## orthorhombic Cu₃Au₃As₂ [Fmmm, orthorhombic]
r2SCAN+D3(BJ) results
remark: doubtful: the cell and its end members may not have kept one structure
formation energy referenced to the Pm3̄m phases of Cu₃As and Au₃As: -4.853 meV/atom